Computed values

According to PBE+U, Ti2LaKO6 (Amm2) ([001]–[100] shear strain: +2.4%) (remark: doubtful) has a hole effective mass (harmonic mean over directions) of 1.264 m_e.
According to r2SCAN, Na2Li3F5 (I4/mmm) (remark: doubtful) has a hole effective mass (harmonic mean over directions) of 3.402 m_e.
According to LDA, Hf2S3Se (P3m1) has a hole effective mass (harmonic mean over directions) of 0.277 m_e.
According to PBEsol, Zr2TiHfO8 (I-42m) has a hole effective mass (harmonic mean over directions) of 1.579 m_e.
At the PBE+D3(BJ) level, Al4Ga4P7As (P3m1) (+0.5% [0001] uniaxial strain) shows a hole effective mass (harmonic mean over directions) of 0.289 m_e.
According to GLLB-SC, Mo4SeTe7 (Pm) (-1.5% biaxial strain in the (001) plane) (remark: doubtful) has a hole effective mass (harmonic mean over directions) of 0.785 m_e.
According to LDA, orthorhombic silicon(IV) selenide ((100) plane strained biaxially by -0.5%) has a hole effective mass (harmonic mean over directions) of 1.102 m_e, an elastic strain energy of 0.268 meV per atom and a mean in-plane stress σ_∥ (positive = tensile) of -0.329 GPa.
According to GLLB-SC, defect chalcopyrite ZnGa2Se4 (I-4) (+1% biaxial strain in the (001) plane) has a hole effective mass (harmonic mean over directions) of 0.357 m_e.
At the PBE level, Li2TaNbO6 (R-3) (+3% shear strain between [11-20] and [1-100]) (remark: doubtful) shows a hole effective mass (harmonic mean over directions) of 1.792 m_e.
According to LDA, Al2InSc2N5 (R-3m) has a hole effective mass (harmonic mean over directions) of 0.647 m_e.
According to PBEsol, Cs2SnBr3I3 (R3m) (-1% biaxial strain in the (11-20) plane) has a hole effective mass (harmonic mean over directions) of 0.622 m_e, an elastic strain energy of 0.603 meV per atom and a mean in-plane stress σ_∥ (positive = tensile) of -0.225 GPa.
According to PBEsol, SnHf2GeO8 (Cmm2) has a hole effective mass (harmonic mean over directions) of 1.791 m_e, a Voigt–Reuss–Hill shear modulus of 105.0 GPa, an aggregate Young's modulus Y (VRH) of 271.2 GPa, a ν (Hill average) of 0.291 and a v_L (polycrystal) of 6.642 km/s.